{"compound": "a-Ga-Zn-O (cation ratio Ga:Zn = 2:1)", "system": "Zn atom (bonded to 4 O; to 3 O without the defect; 3.12 Å from the defect) at interstitial H (charge -1; as a hydroxyl; nearest metals Ga at 2.4 Å, Zn at 2.6 Å, Zn at 2.7 Å, Zn at 3.1 Å and Ga at 3.2 Å)", "method": "LAK on r2SCAN geometries", "remark": "such values missed their lab check; a learned potential made the glass; metals trap two of the electrons; the sign means little, as η is near 1", "quadrupole coupling C_Q of ⁶⁷Zn [MHz]": 24.4}